MgLa2TiO6 (space group C2/m) by DFT (PBEsol) => lowest ω_opt(Γ) (< 0 if imaginary) 81.71 cm⁻¹, relative permittivity ε_r (electronic contribution, averaged over directions) 5.313, isotropically averaged refractive index n(λ → ∞) 2.305
In4PAs3 (space group P3m1) by PET-OMat-S (machine-learned potential) => lowest ω_opt(Γ) (< 0 if imaginary) 35.93 cm⁻¹, orientation-averaged phonon thermal conductivity at 300 K 20.16 W/(m K), κ_lat ⊥ c at 300 K 21.17 W/(m K), κ_ph ∥ c at 300 K 18.13 W/(m K), lattice thermal conductivity (κ_xx + κ_yy + κ_zz)/3 at 300 K with one isotope per element 20.18 W/(m K)
Mg4SeTe3 (space group I-42m), -1.6% biaxial strain in the (001) plane by DFT (PBEsol) => lowest ω_opt(Γ) (< 0 if imaginary) 51.67 cm⁻¹, relative permittivity ε_r (electronic contribution, averaged over directions) 5.446, isotropically averaged refractive index n(λ → ∞) 2.334, refractive index difference n_e − n_o 0.014
Pb5S2Se2Te (space group R3m), -1% uniaxial strain along [0001] by DFT (PBEsol) => lowest ω_opt(Γ) (< 0 if imaginary) 31.17 cm⁻¹